DFT results

1. the reactant complex of the gas-phase abstraction MoOF4 + SiH3 → MoOF3 + SiH3F, doublet: ωB97X-D3(BJ) S<sub>rel</sub> (298 K, 1 bar, separated reactants as zero) -112.9 J/(mol K), Mo–Si distance for the extra bond between the two reactants 3.16 Å, Mayer bond order for the additional inter-reactant Mo-Si bond 0.29, Σq_Hirshfeld (atoms of reactant 1) -0.11 e, total spin population on the atoms of the first reactant 0.24
2. the reactant complex of the gas-phase oxidative addition MoCp(CO)(NO) + NH3 → MoH(NH2)Cp(CO)(NO), singlet: ωB97X-D3(BJ) (ωB97X-V for some structures) S<sub>rel</sub> (298 K, 1 bar, separated reactants as zero) -144.1 J/(mol K)
3. reactant complex of the gas-phase abstraction TiCpCl3 + CH3 → TiCpCl2 + CH3Cl, spin doublet: ωB97X-D3(BJ) S<sub>rel</sub> (298 K, 1 bar, separated reactants as zero) -107.5 J/(mol K), Σq_Hirshfeld (atoms of reactant 1) -0.01 e, total spin population on the atoms of the first reactant 0.04
4. the product complex of the gas-phase ligand exchange ZrCl4 + Si2H6 → ZrHCl3 + SiH3SiH2Cl, singlet: ωB97X-D3(BJ) S<sub>rel</sub> (298 K, 1 bar, separated reactants as zero) -153.6 J/(mol K), Zr–Si distance for the extra bond between the two reactants 3.23 Å, Mayer bond order for the additional inter-reactant Zr-Si bond 0.19, Zr–H distance for the extra bond between the two reactants 2.25 Å, Mayer bond order for the additional inter-reactant Zr-H bond 0.17, Σq_Hirshfeld (atoms of reactant 1) -0.10 e
5. SiH<sub>3</sub>N(CH<sub>3</sub>)<sub>2</sub>···HCl precursor complex on the gas-phase protolysis pathway to SiH<sub>2</sub>ClN(CH<sub>3</sub>)<sub>2</sub> + H<sub>2</sub>, singlet state: ωB97X-D3(BJ) S<sub>rel</sub> (298 K, 1 bar, separated reactants as zero) -130.8 J/(mol K), N–H distance for the extra bond between the two reactants 1.64 Å, Mayer bond order for the additional inter-reactant N-H bond 0.13, Σq_Hirshfeld (atoms of reactant 1) 0.16 e
6. reactant complex of the gas-phase protolysis Rh(Me-amd)(CO)2 + HCOOH → Rh(HCOO)(CO)2 + HMe-amd, singlet; HMe-amd: N,N'-dimethylacetamidine, Me-amd: N,N'-dimethylacetamidinate: ωB97X-D3(BJ) S<sub>rel</sub> (298 K, 1 bar, separated reactants as zero) -165.5 J/(mol K), Σq_Hirshfeld (atoms of reactant 1) 0.11 e
7. the product complex of the gas-phase protolysis SiH3N(CH3)2 + HCOOH → SiH3OCHO + HN(CH3)2, singlet: ωB97X-D3(BJ) S<sub>rel</sub> (298 K, 1 bar, separated reactants as zero) -172.7 J/(mol K), Σq_Hirshfeld (atoms of reactant 1) 0.16 e
8. the reactant complex of the gas-phase reaction Hf(N(CH3)2)3Cp + cyclo[NHSiH2NHSiH2] → Hf(cyclo[NSiH2NHSiH2])(N(CH3)2)2Cp + HN(CH3)2, singlet; second reactant: a molecular model of a silazane ring of two Si; surface modeled: silicon nitride: ωB97X-D3(BJ) (remark: a structure keeps a stray imaginary mode) S<sub>rel</sub> (298 K, 1 bar, separated reactants as zero) -224.7 J/(mol K)
9. reactant-side complex (Al(CH<sub>3</sub>)<sub>3</sub> + SiH<sub>3</sub>OH → Al(OSiH<sub>3</sub>)(CH<sub>3</sub>)<sub>2</sub> + CH<sub>4</sub>, gas phase), singlet; second reactant: a molecular model of a lone silanol, in its smallest model; surface modeled: silica: ωB97X-D3(BJ) S<sub>rel</sub> (298 K, 1 bar, separated reactants as zero) -153.5 J/(mol K), Σq_Hirshfeld (atoms of reactant 1) -0.26 e
10. initial complex formed between Ru(CH<sub>2</sub>CHCHCH<sub>2</sub>)(CO)<sub>2</sub> and Si<sub>2</sub>H<sub>6</sub> in the gas phase before the oxidative-addition step that yields Ru(CH<sub>2</sub>CHCHCH<sub>2</sub>)(SiH<sub>3</sub>)<sub>2</sub>(CO)<sub>2</sub>, singlet state: ωB97X-D3(BJ) S<sub>rel</sub> (298 K, 1 bar, separated reactants as zero) -175.2 J/(mol K), Ru–H distance for the extra bond between the two reactants 1.64 Å, Mayer bond order for the additional inter-reactant Ru-H bond 0.56, Σq_Hirshfeld (atoms of reactant 1) 0.17 e
11. reaction intermediate (MoO<sub>2</sub>Cl<sub>2</sub> + BH<sub>3</sub> → MoH(O)(BH<sub>2</sub>O)Cl<sub>2</sub>, addition, gas phase), spin singlet, original and newly formed bonds coexisting: ωB97X-D3(BJ) S<sub>rel</sub> (298 K, 1 bar, separated reactants as zero) -145.6 J/(mol K), Mo–B distance for the extra bond between the two reactants 2.39 Å, Mayer bond order for the additional inter-reactant Mo-B bond 0.28, Σq_Hirshfeld (atoms of reactant 1) 0.09 e
12. the product complex of the gas-phase ligand exchange AlH(CH3)2 + Zn(C2H5)2 → AlH(C2H5)(CH3) + Zn(C2H5)(CH3), singlet: ωB97X-D3(BJ) S<sub>rel</sub> (298 K, 1 bar, separated reactants as zero) -180.0 J/(mol K), Al–Zn distance for the extra bond between the two reactants 2.52 Å, Mayer bond order for the additional inter-reactant Al-Zn bond 0.20, H–Zn distance for the extra bond between the two reactants 1.68 Å, Mayer bond order for the additional inter-reactant H-Zn bond 0.61, Σq_Hirshfeld (atoms of reactant 1) -0.04 e
13. reactant complex of the gas-phase abstraction Ru(EtCp)(dmpd) + CH3 → Ru(CH3C(CH2)CHC(CH2)CH2)(EtCp) + CH4, doublet; dmpd: 2,4-dimethylpentadienyl: ωB97X-D3(BJ) S<sub>rel</sub> (298 K, 1 bar, separated reactants as zero) -137.8 J/(mol K), Ru–C distance for the extra bond between the two reactants 2.10 Å, Mayer bond order for the additional inter-reactant Ru-C bond 0.95, Σq_Hirshfeld (atoms of reactant 1) 0.20 e, total spin population on the atoms of the first reactant 0.92
14. reactant complex of the gas-phase abstraction Ir(EtCp)(chd) + OH → Ir(cyclo[CH2CHCHCHCHCH])(EtCp) + H2O, doublet; chd: 1,3-cyclohexadiene: ωB97X-D3(BJ) S<sub>rel</sub> (298 K, 1 bar, separated reactants as zero) -134.5 J/(mol K), Ir–O distance for the extra bond between the two reactants 1.96 Å, Mayer bond order for the additional inter-reactant Ir-O bond 0.92, Σq_Hirshfeld (atoms of reactant 1) 0.20 e, total spin population on the atoms of the first reactant 0.83
15. the product complex of the gas-phase ligand exchange ZnCl2 + AlH(CH3)2 → ZnHCl + Al(CH3)2Cl, singlet: ωB97X-D3(BJ) S<sub>rel</sub> (298 K, 1 bar, separated reactants as zero) -156.7 J/(mol K), Cl–Al distance for the extra bond between the two reactants 2.30 Å, Mayer bond order for the additional inter-reactant Cl-Al bond 0.58, Σq_Hirshfeld (atoms of reactant 1) 0.11 e
16. the reactant complex of the gas-phase protolysis HfCl4 + N2H4 → Hf(NH2NH)Cl3 + HCl, singlet: ωB97X-D3(BJ) S<sub>rel</sub> (298 K, 1 bar, separated reactants as zero) -162.8 J/(mol K), Σq_Hirshfeld (atoms of reactant 1) -0.42 e